Simulation summary

crystal  symmetry  functional  result
MnSiF6  P312  r2SCAN+U  lowest optical phonon frequency at Γ 111 cm-1; maximum zone-center phonon frequency without the nonanalytic correction 711 cm-1
LiSrVO4  Cc  r2SCAN+rVV10  lowest optical phonon frequency at Γ 95 cm-1; top of the phonon spectrum at Γ with the LO–TO correction applied 924 cm-1